DFT results

crystal & space group & theory & m_e* (6° from a*) [mₑ] & effective electron mass at 6° to the c direction [mₑ] & electron m* (∥ b) [mₑ] \\
\hline
ordered CaIn0.5Al0.5F4 & P2/m, monoclinic & r2SCAN & 0.46 & 0.93 & 3.0 \\